Pm3̄m K₃OI(110)/P6₃/mmc InSe(0001) interface
functional: r2SCAN+rVV10 with HSE06 band edges
band offset VBM(K₃OI) − VBM(InSe): 1.15 eV
band offset CBM(K₃OI) − CBM(InSe): 2.38 eV

Mo(110)/SnSe₂ monolayer
functional: r2SCAN+rVV10
remark: the sheet didn't stay whole
unrelaxed separation energy per unit area: 6.20 J/m^2
out-of-plane spacing between the 2D layer and the electrode: 1.95 Å
contact work function: 4.68 eV
sheet-induced vacuum level shift: 0.831 eV